First-principles data

When FePt2Ni (space group P4/mmm, #123) is calculated with SevenNet-l3i5 (machine-learned potential), the wavenumber of the lowest-lying optical phonon at the Brillouin zone centre (negative if imaginary) is 79.14 cm^-1.
When Rb2InLaS4 (space group P2/m) is calculated with r²SCAN, the wavenumber of the lowest-lying optical phonon at the Brillouin zone centre (negative if imaginary) is 57.19 cm^-1, the mean electronic dielectric constant ε∞ is 4.845 and the static refractive index n(0) averaged over directions is 2.201.